First-principles data

WSi2 (C11b), (112)[1-10] symmetric tilt GB, Cu on Si site, solute on the most highly compressed Si site, 0.82 nm² of boundary per solute atom
functional: r²SCAN
remark: not checked against measurements
energy of the segregated solute minus that of the solute on a substitutional site in bulk WSi2: -0.19 eV